Calculated properties

| crystal | space group | case | theory | remark | surface energy σ [J/m^2] |
|---|---|---|---|---|---|
| rock-salt scandium(III) nitride | Fm-3m | (001) surface, thickness t = 11.2 Å | PET-OMat-S (machine-learned potential) | - | 1.16 |
| RbTlO | P4/nmm | (100) surface, 7.6 Å film | SevenNet-l3i5+D3(BJ) (machine-learned potential) | - | 0.22 |
| beta-Sn3N4 | P63/m | (0001) surface, 5.2 Å film | PBE | - | 1.44 |
| KNaAu2 | P4/mmm | (110) surface, 8.0 Å film | PET-OMAD-S (machine-learned potential) | - | 0.30 |
| CrTaO4 | I41md | (110) surface, 4.6 Å film | PBEsol | - | 1.26 |
| fcc calcium metal | - | (110) surface, thickness t = 7.8 Å | r²SCAN | - | 0.57 |
| PtCoO2 | R-3m | (11-20) surface, thickness t = 5.6 Å | PET-OMAD-S (machine-learned potential) | - | 1.89 |
| In2GaAl2P5 | R3m | (11-20) surface, thickness t = 6.0 Å | r²SCAN | - | 0.88 |
| MgZn2S3 | P3m1 | (11-20) surface, 5.8 Å film | LDA | doubtful: it includes the strain energy of another functional's geometry | 0.78 |
| AuCu2 | P-3m1 | (11-20) surface, 5.6 Å film | PET-OMat-S (machine-learned potential) | - | 1.19 |
| Li2Sn5 | P4/mbm | (100) surface, 10.2 Å film | r²SCAN | doubtful: it includes the strain energy of another functional's geometry | 0.52 |
| CoPd3Ni2 | C2/m | (100) surface, 6.4 Å film | PET-OMat-S (machine-learned potential) | - | 1.41 |
| HfNiGeSi | Pmn21 | (100) surface, thickness t = 3.9 Å | PBEsol | - | 1.48 |
| Ta2Nb2C3 | R3m | (11-20) surface, thickness t = 6.2 Å | PET-OMAD-S (machine-learned potential) | - | 3.39 |
| B20 cobalt monosilicide | P213 | (001) surface, thickness t = 4.4 Å | MS2 | doubtful: it includes the strain energy of another functional's geometry | 2.14 |
| Fe3CoB2 | Fmm2 | (110) surface, thickness t = 3.5 Å | PET-OMat-S (machine-learned potential) | - | 2.64 |
| InGaAlAs3 | P3m1 | (11-20) surface, 8.2 Å film | PBE | doubtful: it includes the strain energy of another functional's geometry | 0.54 |
| alpha′-Ag3In | Pm-3m | (111) surface, 7.2 Å film | PET-OMat-S (machine-learned potential) | - | 0.58 |
| MoPb2 | P6222 | (0001) surface, thickness t = 7.6 Å | PW91 | doubtful: it includes the strain energy of another functional's geometry | 0.07 |
| L12 MnPt3 | - | (111) surface, thickness t = 4.4 Å | PBE | doubtful: it includes the strain energy of another functional's geometry | 1.53 |
| rock-salt scandium monoantimonide | Fm-3m | (001) surface, thickness t = 14.7 Å | PW91 | doubtful: it includes the strain energy of another functional's geometry | 0.53 |
| MgZnO2 | R-3m | (11-20) surface, 6.0 Å film | PBEsol | - | 1.87 |
| ZrTiO4 | P2/c | (001) surface, 5.1 Å film | PBE+U | - | 1.06 |
| HfTaNbC3 | Imm2 | (010) surface, thickness t = 9.0 Å | r²SCAN | - | 1.62 |
| Ru3Ga | P63/mmc | (0001) surface, thickness t = 6.5 Å | PBEsol | - | 1.90 |
| ZrTiSi2 | Pmn21 | (100) surface, thickness t = 3.7 Å | LDA | doubtful: it includes the strain energy of another functional's geometry | 2.23 |
| Ga6P3Sb2As | C2 | (100) surface, 12.3 Å film | PBE | - | 0.48 |
| CuO (copper monoxide) | P42/mmc | (101) surface, thickness t = 10.2 Å | PBE | - | 0.59 |
| TiTaW2 | Cmm2 | (010) surface, thickness t = 6.8 Å | LDA | - | 3.01 |
| Ag4WO4 | I4/mmm | (001) surface, thickness t = 4.8 Å | r²SCAN | - | 0.33 |
| Zr2CSe | R-3m | (11-20) surface, thickness t = 6.9 Å | PET-MAD-S 1.6 (machine-learned potential) | - | 2.03 |
| Ir2Cu | I4/mcm | (101) surface, thickness t = 3.5 Å | PBEsol | - | 1.68 |